DFT results

Task: estimate the WC result for TiMnCo4Sn2 [P4/mmm] (periodic 1/1 multilayer).
Answer: DOS within ~0.4 eV of EF 0.523 states/eV per atom, spin polarization near the Fermi level 24.27 % and highest spin moment of any atom 3.156 Bohr magnetons

Q: What does vdW-DF2 give for TiIr2 [C2/m]?
A: The DOS within ~0.4 eV of EF is 0.641 states/eV per atom.

Task: estimate the r2SCAN+SOC result for niobium hemicarbide [P-3m1].
Answer: DOS within ~0.4 eV of EF 0.416 states/eV per atom

Q: What does SG4 give for rock-salt ZnTe [Fm-3m]?
A: The DOS within ~0.4 eV of EF is 0.448 states/eV per atom.

Q: What does DFT-PBEsol give for ordered MnCoPtAl0.5Ga0.5 [P-4m2] (periodic 1/1 multilayer)?
A: The DOS within ~0.4 eV of EF is 0.350 states/eV per atom, the spin polarization near the Fermi level is 29.26 % and the highest spin moment of any atom is 3.400 Bohr magnetons.

Task: estimate the LAK result for W2IrPt [Pmm2] (periodic 1/1 multilayer).
Answer: DOS within ~0.4 eV of EF 0.483 states/eV per atom

Task: estimate the TM result for ordered Cd0.5Hg0.5Se [P4/nmm] (periodic 4/4 multilayer).
Answer: DOS within ~0.4 eV of EF 0.390 states/eV per atom

Q: What does DFT-PBEsol give for NaCl-type mercury(II) telluride?
A: The DOS within ~0.4 eV of EF is 0.529 states/eV per atom.

Task: estimate the vdW-DF-C09 result for Nb4Co4InGa [P4/m] (1 + 1 superlattice).
Answer: DOS within ~0.4 eV of EF 0.678 states/eV per atom

Q: What does DFT-PBEsol give for InAu3Sb [Pmmn]?
A: The DOS within ~0.4 eV of EF is 0.374 states/eV per atom.

Q: What does SCAN give for NiPtZn6 [P4/mmm] (periodic 1/1 multilayer)?
A: The DOS within ~0.4 eV of EF is 0.251 states/eV per atom.

Q: What does rVV10 give for CuAuS2F2 [P2/c] (periodic 2/2 multilayer)?
A: The DOS within ~0.4 eV of EF is 0.396 states/eV per atom.